A (100) slab of AlAg2 (C2/c) (d_slab = 14.2 Å) was studied in DFT (PBEsol), where its surface formation energy equals 1.22 J m-2.
Within r2SCAN meta-GGA, the (10-10) surface of BaRh2In (R-3m) (8.0 Å film) is found to have a surface formation energy of 1.13 J m-2.
A (0001) slab of yttrium fluoride (P-3c1) (d_slab = 10.4 Å) was studied in HSE06 hybrid DFT, where its surface formation energy equals 0.50 J m-2.
Within DFT-LDA, a (110) slab of magnesium sulfate (I41/amd) (d_slab = 11.6 Å) (remark: doubtful: it includes the strain energy of another functional's geometry) is found to have a surface formation energy of 0.63 J m-2.
A (001) slab of Al3Pt2Sr2 (C2/m) (d_slab = 19.4 Å) was studied in MACE-MPA-0 (machine-learned potential), where its surface formation energy equals 0.92 J m-2.
Within DFT (PBEsol), the (110) surface of Mg3BN3 (P4/mmm) (4.4 Å film) is found to have a surface formation energy of 0.82 J m-2.
Within PET-OMat-S (machine-learned potential), a (100) slab of CrCuSr2O3S (P4/nmm) (d_slab = 5.8 Å) is found to have a surface formation energy of 0.83 J m-2.
A (11-20) slab of Sn3SeTe2 (P-3m1) (d_slab = 6.5 Å) was studied in revTPSS (remark: doubtful: it includes the strain energy of another functional's geometry), where its surface formation energy equals 0.46 J m-2.
A (10-10) slab of SnPd (P63/mmc) (d_slab = 3.5 Å) was studied in DFT (PBEsol), where its surface formation energy equals 1.05 J m-2.
Within DFT (PBEsol), a (0001) slab of Rh4FeSi2 (R-3m) (d_slab = 6.6 Å) is found to have a surface formation energy of 1.96 J m-2.
A (010) slab of Al2BAs3 (Imm2) (d_slab = 22.8 Å) was studied in DFT (PBEsol), where its surface formation energy equals 1.03 J m-2.
A (100) slab of PdRuLaSi2 (I-4m2) (d_slab = 10.3 Å) was studied in r2SCAN+SOC (remark: doubtful: it includes the strain energy of another functional's geometry), where its surface formation energy equals 1.62 J m-2.
A (101) slab of Ru5TaSi4 (P4/mmm) (d_slab = 11.4 Å) was studied in HSE06 hybrid DFT (remark: doubtful: it includes the strain energy of another functional's geometry), where its surface formation energy equals 2.87 J m-2.
Within r2SCAN meta-GGA, the (010) surface of CrPt5 (Cmmm) (11.7 Å film) is found to have a surface formation energy of 1.80 J m-2.
A (001) slab of zinc metasilicate (Pnma) (d_slab = 9.6 Å) was studied in HISS (remark: doubtful: it includes the strain energy of another functional's geometry), where its surface formation energy equals 1.36 J m-2.
The (100) surface of Mg3IrCu (Cmcm) (6.7 Å film) was studied in r2SCAN meta-GGA (remark: doubtful: the cell's symmetry or starting geometry may have kept it from a lower structure), where its surface formation energy equals 1.24 J m-2.